Simulation summary

crystal	symmetry	functional	result	experiment
NaS₂Tm	R3̄m	DFT-r2SCAN	average net Bader charge per Na atom 0.87 e; average net Bader charge per Tm atom 1.98 e; average net Bader charge per S atom -1.42 e	-
NaTl	P63/mmc	DFT-r2SCAN	mass per unit volume 6.37 g cm⁻³	-
barium nickel tetrafluoride	Cmc2₁	r²SCAN+U	maximum integrated spin magnetization within an atomic sphere 1.73 μ_B; altermagnetic stabilisation energy, min E_other − min EAM -19 meV per magnetic atom	ordered moment = 2 μB (for Ni, approximate, moments along b)
Be₃F₉MgRb	P6̄c2	DFT-HSE06	computed minimum direct energy gap 9.66 eV; computed band gap with SOC 9.57 eV	-
AsMnNa	P4/nmm	DFT-r2SCAN	bulk modulus B0 40 GPa	-
Ba2CdZnAs2F2	P-4m2	DFT-r2SCAN	number of 5p electrons per barium atom in filled states 6.0; occupied Ba 5p band centre relative to the VBM -13.15 eV; number of 4d electrons per cadmium atom in filled states 10; occupied Cd 4d band centre relative to the VBM -8.78 eV; number of 3d electrons per zinc atom in filled states 10; occupied Zn 3d band centre relative to the VBM -7.13 eV	-
Ba₂GePd₄Sn₃	P4̄m2	DFT-r2SCAN	number of 5p electrons per barium atom in filled states 6.0; barium 5p band centre (filled states only, Fermi level at zero) -13.38 eV; number of 4d electrons per palladium atom in filled states 9.4; palladium 4d band centre (filled states only, Fermi level at zero) -3.13 eV; number of 5s electrons per tin atom in filled states 1.5; tin 5s band centre (filled states only, Fermi level at zero) -7.34 eV	-
Li₂P₂Se₆	C2/m	DFT-r2SCAN	number of 3p electrons per phosphorus atom in filled states 3.0; number of 4p electrons per selenium atom in filled states 4.5; occupied Se 4p band centre relative to the VBM -2.40 eV	-
Bi₃SSc₅	P6₃/mcm	DFT-r2SCAN	NN Sc–S separation 2.63 Å; NN Sc–Bi separation 3.00 Å	-
Ga₃GePt₁₂	P4/mmm	DFT-r2SCAN	Fermi-level density of states 0.53 per eV per atom	-
CsGaS₃Yb	Cmcm	r²SCAN+rVV10	NN Ga–S separation 2.25 Å; NN Yb–S separation 2.75 Å; NN Cs–S separation 3.53 Å	-
Cs2RbRhCl6	Fm-3m	r²SCAN+rVV10	n-type DOS effective mass 2.6 m₀; effective DOS Nc (T = 300 K) 1e+20 cm^-3; energy separation between the two lowest conduction bands 0.16 eV; effective mass of holes 6.7 m₀; effective hole mass for density of states calculations 18 m₀; valence-band effective DOS at room temperature 2e+21 cm^-3	-